Calculated properties

Within DFT-PBEsol, K3Ag2AuAs2 (C2/m, No. 12) ((001) in-plane biaxial strain of +2.4%, no out-of-plane cell relaxation) (remark: doubtful) is found to have an electron effective mass m* of 0.29 m_0.
Within PBEsol+DMFT, MnFe2PtPd2 (P2/m, No. 10) (constrained to the MnFe2PtNi2 lattice) is found to have a maximum dynamically screened moment of a d shell in the paramagnetic state of 3.320 μ_B and a max. d-shell μ_inst of 3.533 μ_B.
Within optB88-vdW, Sr2ZrHfO6 (C2/m, No. 12) (remark: doubtful: it includes the strain energy of another functional's geometry) is found to have a formation enthalpy of -3.71 eV per atom.
Within GW (G0W0@r²SCAN), C6H9FO4 (P2_12_12_1, No. 19) (external pressure of 6 GPa) is found to have a theoretical bandgap energy of 7.56 eV.